Calculated properties

BEEF-vdW on rev-vdW-DF2 geometries run on α-quartz SiO2(10-10) with 7.6 vicinal silanols per nm², ordered monolayer of the aminosilane C14H16F17NSi (O-H* + R-SiMe2(NMe2) → O-SiMe2R* + HNMe2, R = 1H,1H,2H,2H-perfluorodecyl), 2-molecule cell, 2.55 molecules/nm² (remark: not checked against measurements) finished: per-molecule reaction energy ΔE_r (from the uncoated surface and gaseous reactant, ΔE_r < 0 favorable) = -1.27 eV
r2SCAN + T-matrix and Boltzmann transport run on wurtzite AlN (space group P63mc), Cr on Al's site, neutral, 3 unpaired electrons, averaged over directions (remark: this method missed its lab check; leaves out scattering by the defect's spin or reorientation) finished: defect concentration giving Δκ_L/κ_L,0 = −10% at 300 K = 3.7e+18 cm⁻³, defect concentration giving Δκ_L/κ_L,0 = −50% at 300 K = 6.2e+19 cm⁻³
rev-vdW-DF2 run on bare tetragonal SrTiO3(001), TiO2-ended, ordered monolayer of the sulfonic acid C8H18O3S (R-SO3H → RSO3* + H*, R = octyl, H* on a surface anion), 3.3 molecules per nm², 1 per cell finished: total number of gauche linkages in the tails = 0 per cell, mean molecule–substrate bond count = 2 per molecule, mean d(O_mol–Ti_surf) = 2.09 Å
rev-vdW-DF2 run on reaction Ti(NH3)CpCl* → TiCpCl* + NH3* on N/Ti-terminated TiN(100) (remark: this method puts whole depositions too far uphill) finished: reaction energy for separately adsorbed reactants and products = -0.24 eV